{"formula": "InGaZnO4", "sg": "P2/m", "case": "Ga on Zn's site next to Zn on Ga's site, Ga and Zn ordered in rows, charge +1, spin 1/2, about C1 symmetry, nucleus: O with 3 Zn at 1.96 to 2.01 Å and 1 Ga at 2.01 Å, 2.59 Å from the atom with the most spin", "xc": "DD-PBE0 on HSE06 geometries", "¹⁷O A_iso [MHz]": -14.2, "¹⁷O dipolar hyperfine coupling T (A∥ = a_iso + 2T) [MHz]": -19.3, "C_Q(¹⁷O) [MHz]": -2.77, "Voronoi atomic spin population ρ [electrons]": 0.111}
{"formula": "rutile TiO2", "sg": "P42/mnm", "case": "W on Ti's site, charge +1, spin 1/2, about D2h symmetry, nucleus: O with 3 Ti at 1.94 to 1.99 Å, 3.49 Å from the atom with the most spin, mean of 4 alike", "xc": "r2SCAN on HSE06 geometries", "remark": "in a test radical the isotropic part was over 25% off the all-electron value", "¹⁷O A_iso [MHz]": -0.54, "¹⁷O dipolar hyperfine coupling T (A∥ = a_iso + 2T) [MHz]": -0.16}
{"formula": "quartz (silicon(IV) oxide)", "sg": "No. 154", "case": "F_O-v_O associate, charge 0, spin 1/2, about C1 symmetry, nucleus: O with 2 Si at 1.61 Å, 3.47 Å from the atom with the most spin", "xc": "DD-PBE0 on HSE06 geometries", "¹⁷O A_iso [MHz]": -11.4, "¹⁷O dipolar hyperfine coupling T (A∥ = a_iso + 2T) [MHz]": -2.93, "C_Q(¹⁷O) [MHz]": -5.65, "Voronoi atomic spin population ρ [electrons]": 0.036}
{"formula": "α-aluminum(III) oxide", "case": "Cl_O-Hᵢ associate, charge +1, spin 1/2, about C1 symmetry, nucleus: O with 4 Al at 1.87 to 1.99 Å and 1 H at 2.00 Å, 2.0 Å from the atom with the most spin", "xc": "HSE06", "remark": "this charge is never the stable one", "¹⁷O A_iso [MHz]": -39.4, "¹⁷O dipolar hyperfine coupling T (A∥ = a_iso + 2T) [MHz]": -10.5, "C_Q(¹⁷O) [MHz]": 2.21, "EFG asymmetry parameter η": 0.49, "Voronoi atomic spin population ρ [electrons]": 0.057, "local s-channel spin population (PAW-sphere projection) [electrons]": 0.005}
{"formula": "m-hafnium(IV) oxide", "case": "Fᵢ-Hᵢ associate, charge +1, spin 1/2, about C1 symmetry, nucleus: O with 1 F at 2.12 Å, 3 Hf at 2.17 to 2.22 Å and 1 O at 2.23 Å, with the most spin", "xc": "PBEsol on HSE06 geometries", "¹⁷O A_iso [MHz]": -42.6, "¹⁷O dipolar hyperfine coupling T (A∥ = a_iso + 2T) [MHz]": -93.4, "C_Q(¹⁷O) [MHz]": -8.62, "Voronoi atomic spin population ρ [electrons]": 0.587}
{"formula": "α-quartz germanium(IV) oxide", "sg": "No. 152", "case": "v_O center, charge +1, spin 1/2, about C1 symmetry, nucleus: O with 2 Ge at 1.74 to 1.75 Å, 3.33 Å from the atom with the most spin", "xc": "r2SCAN on HSE06 geometries", "remark": "this charge is never the stable one; in a test radical the isotropic part was over 25% off the all-electron value", "¹⁷O A_iso [MHz]": -8.29, "¹⁷O dipolar hyperfine coupling T (A∥ = a_iso + 2T) [MHz]": -0.96}
{"formula": "monoclinic ZrO2", "sg": "P21/c", "case": "N on O's site next to interstitial H, charge +1, spin 1/2, on the O site with 3 Zr at a mean 2.09 Å, about C1 symmetry, nucleus: O with 3 Zr at 2.07 to 2.15 Å, 2.67 Å from the atom with the most spin", "xc": "PBEsol on HSE06 geometries", "remark": "this charge is never the stable one", "¹⁷O A_iso [MHz]": -2.37, "¹⁷O dipolar hyperfine coupling T (A∥ = a_iso + 2T) [MHz]": -4.20, "C_Q(¹⁷O) [MHz]": 0.63, "Voronoi atomic spin population ρ [electrons]": 0.025}
{"formula": "beta-Ga2O3", "sg": "C2/m", "case": "Cu on Ga's site, charge -1, spin 1/2, on the Ga site with 6 O at a mean 2.00 Å, about C1 symmetry, nucleus: O with 3 Ga at 1.85 to 2.07 Å and 1 Cu at 1.99 Å, 1.99 Å from the atom with the most spin", "xc": "PBEsol on HSE06 geometries", "¹⁷O A_iso [MHz]": -42.5, "¹⁷O dipolar hyperfine coupling T (A∥ = a_iso + 2T) [MHz]": -16.8, "C_Q(¹⁷O) [MHz]": -2.21, "Voronoi atomic spin population ρ [electrons]": 0.102}
{"formula": "ZnO (zinc monoxide)", "case": "Pt_Zn center, charge +1, spin 1/2, about Cs symmetry, nucleus: O with 3 Zn at 1.96 to 1.98 Å and 1 Pt at 2.21 Å, 2.21 Å from the atom with the most spin", "xc": "PBEsol on HSE06 geometries", "¹⁷O A_iso [MHz]": -101, "¹⁷O dipolar hyperfine coupling T (A∥ = a_iso + 2T) [MHz]": -33.2, "C_Q(¹⁷O) [MHz]": -4.40, "Voronoi atomic spin population ρ [electrons]": 0.215}
{"formula": "Si2N2O", "sg": "Cmc21", "case": "B on Si's site next to a vacancy of O, charge 0, spin 1/2, about C1 symmetry, nucleus: O with 2 Si at 1.62 Å, 4.21 Å from the atom with the most spin", "xc": "r2SCAN on HSE06 geometries", "remark": "in a test radical the isotropic part was over 25% off the all-electron value", "¹⁷O A_iso [MHz]": -3.80, "¹⁷O dipolar hyperfine coupling T (A∥ = a_iso + 2T) [MHz]": -0.80}
{"formula": "antiferrodistortive strontium titanium trioxide", "case": "Cu_Ti center, charge -1, spin 1, about C1 symmetry, nucleus: O with 2 Ti at 1.95 to 2.00 Å and 2 Sr at 2.68 to 2.69 Å, 5.84 Å from the atom with the most spin, mean of 2 alike", "xc": "DD-PBE0 on HSE06 geometries", "remark": "some of the distortion may be the host's own", "¹⁷O A_iso [MHz]": -2.43, "¹⁷O dipolar hyperfine coupling T (A∥ = a_iso + 2T) [MHz]": -0.99, "C_Q(¹⁷O) [MHz]": -1.26, "Voronoi atomic spin population ρ [electrons]": 0.011}
{"formula": "MgO (magnesium monoxide)", "case": "Oᵢ center, charge -1, spin 1/2, about D3d symmetry, nucleus: O with 6 Mg at 2.00 to 2.25 Å, 2.47 Å from the atom with the most spin, mean of 6 alike", "xc": "HSE06", "remark": "this charge is never the stable one", "¹⁷O A_iso [MHz]": -7.77, "¹⁷O dipolar hyperfine coupling T (A∥ = a_iso + 2T) [MHz]": -2.41, "C_Q(¹⁷O) [MHz]": 1.77, "EFG asymmetry parameter η": 0.17, "Voronoi atomic spin population ρ [electrons]": 0.013, "local s-channel spin population (PAW-sphere projection) [electrons]": 0.001}
{"formula": "bixbyite diindium trioxide", "case": "F_O-v_In associate, charge -1, spin 1/2, on the In site with 6 O at a mean 2.19 Å, about C1 symmetry, nucleus: O with 3 In at 2.17 to 2.28 Å, with the most spin", "xc": "PBEsol on HSE06 geometries", "remark": "this charge is never the stable one", "¹⁷O A_iso [MHz]": -24.7, "¹⁷O dipolar hyperfine coupling T (A∥ = a_iso + 2T) [MHz]": -90.3, "C_Q(¹⁷O) [MHz]": -7.06, "Voronoi atomic spin population ρ [electrons]": 0.627}
{"formula": "tetragonal HfSiO₄ (hafnium(IV) silicate)", "sg": "No. 141", "case": "N_O center, charge +3, spin 1, about C1 symmetry, nucleus: O with 1 Si at 1.63 Å and 2 Hf at 2.14 to 2.26 Å, 2.5 Å from the atom with the most spin", "xc": "DD-PBE0 on HSE06 geometries", "remark": "this charge is never the stable one; a lower, rearranged state exists", "¹⁷O A_iso [MHz]": -9.09, "¹⁷O dipolar hyperfine coupling T (A∥ = a_iso + 2T) [MHz]": -4.87, "C_Q(¹⁷O) [MHz]": -2.68, "Voronoi atomic spin population ρ [electrons]": 0.052}
{"formula": "hexagonal lanthanum sesquioxide", "sg": "No. 164", "case": "v_O-v_O associate, charge -3, spin 3/2, on the O site with 4 La at a mean 2.39 Å and the O site with 4 La at a mean 2.39 Å, about C2h symmetry, nucleus: O with 4 La at 2.33 to 2.44 Å, 4.6 Å from the atom with the most spin, mean of 4 alike", "xc": "HSE06", "remark": "the ground state is unsure", "¹⁷O A_iso [MHz]": -0.41, "¹⁷O dipolar hyperfine coupling T (A∥ = a_iso + 2T) [MHz]": -0.64, "Voronoi atomic spin population ρ [electrons]": 0.043, "PAW-sphere p spin population of the atom [electrons]": 0.005}
{"formula": "monoclinic ordered Hf₀.₅Zr₀.₅O₂", "sg": "No. 7", "case": "Si_Hf center, polar orthorhombic phase, Hf and Zr in alternate (001) planes, charge +1, spin 1/2, about C1 symmetry, nucleus: O with 1 Si at 1.62 Å, 1 Zr at 2.33 Å and 1 Hf at 2.35 Å, 2.95 Å from the atom with the most spin", "xc": "HSE06", "¹⁷O A_iso [MHz]": -3.19, "¹⁷O dipolar hyperfine coupling T (A∥ = a_iso + 2T) [MHz]": -2.45, "C_Q(¹⁷O) [MHz]": -4.06, "EFG asymmetry parameter η": 0.71, "Voronoi atomic spin population ρ [electrons]": 0.013, "local s-channel spin population (PAW-sphere projection) [electrons]": 0.001}
{"formula": "β-Si3N4", "sg": "P63/m", "case": "C on N's site next to interstitial O, charge 0, spin 1/2, on the N site with 3 Si at a mean 1.74 Å, about Cs symmetry, nucleus: O with 1 C at 1.37 Å, part of the defect and with the most spin", "xc": "DD-PBE0 on HSE06 geometries", "¹⁷O A_iso [MHz]": -42.2, "¹⁷O dipolar hyperfine coupling T (A∥ = a_iso + 2T) [MHz]": -109, "C_Q(¹⁷O) [MHz]": 13.1, "Voronoi atomic spin population ρ [electrons]": 0.673}
{"formula": "C-type yttrium sesquioxide", "case": "v_O-v_O associate, charge -1, spin 1/2, about C2 symmetry, nucleus: O with 4 Y at 2.22 to 2.32 Å, 4.58 Å from the atom with the most spin, mean of 2 alike", "xc": "DD-PBE0 on HSE06 geometries", "¹⁷O A_iso [MHz]": -4.82, "¹⁷O dipolar hyperfine coupling T (A∥ = a_iso + 2T) [MHz]": -0.86, "C_Q(¹⁷O) [MHz]": -0.69, "Voronoi atomic spin population ρ [electrons]": 0.021}